DFT results

formula; case; functional; remark; shortest Co-C distance to the leaving ligand in the reactant [Å]; longest Co-C distance to the leaving ligand in the reactant [Å]; total Wiberg-Mayer bond order to the leaving ligand; Bader charge on the leaving ligand in the reactant [e]; electronic dissociation energy to unrelaxed fragments [kJ/mol]
the gas-phase reaction CoCp(C4H6) → Co(C4H6) + Cp; C4H6: butadiene; PBE0-D3(BJ); -; 2.035; 2.088; 1.22; -0.30; 452
gas-phase reaction Co(acac)(C4H6) → Co(acac) + butadiene; C4H6: butadiene, acac: acetylacetonato; PBE0-D3(BJ); a ground state's spin is unsure; 2.070; 2.147; 1.28; -0.34; 292